Simulation summary

crystal, space group, system, method, remark, γ_surf [J m⁻²]
(001)-oriented Ca2 O4 Si1 surface, "C2/c, No. 15", thickness t = 8.9 Å, SG4, doubtful: it includes the strain energy of another functional's geometry, 0.66
(110)-oriented B1 Co1 surface, "I4₁/amd, No. 141", thickness t = 5.2 Å, PET-OMAD-S (machine-learned potential), -, 2.49
(11-20)-oriented N4 Nb1 W2 Zr1 surface, "P-6m2, No. 187", thickness t = 5.9 Å, MACE-MPA-0 (machine-learned potential), -, 1.40
rammelsbergite (NiAs₂), "Pnnm, No. 58", "(100)-oriented surface, thickness t = 9.5 Å", PBEsol, -, 1.46
(11-20)-oriented Au1 Ni1 Pd1 Sn2 surface, "P3m1, No. 156", thickness t = 8.7 Å, MACE-MPA-0 (machine-learned potential), -, 0.75
Fe3Ni4Ga, I4/mmm, "(100) surface, 7.1 Å film", PBEsol, -, 2.47
(100)-oriented Al1 Au3 Pd4 surface, "I4/mmm, No. 139", thickness t = 8.2 Å, r2SCAN+D3(BJ), doubtful: it includes the strain energy of another functional's geometry, 1.79
(10-10)-oriented Pd5 Sn1 surface, "R32, No. 155", thickness t = 4.2 Å, PBEsol, -, 1.77
(010)-oriented Pb1 S3 Sn1 surface, "Pnma, No. 62", thickness t = 7.8 Å, LDA, doubtful: it includes the strain energy of another functional's geometry, 0.59
(100)-oriented Au2 Cu4 Pt3 surface, "C2/m, No. 12", thickness t = 4.0 Å, HSE06, doubtful: it includes the strain energy of another functional's geometry, 1.59
(11-20)-oriented C4 Ta2 W1 Zr1 surface, "R3m, No. 160", thickness t = 4.7 Å, PBEsol, -, 3.45
(10-10)-oriented Ti5 Zr1 surface, "P-62m, No. 189", thickness t = 13.3 Å, PET-OMAD-S (machine-learned potential), -, 2.07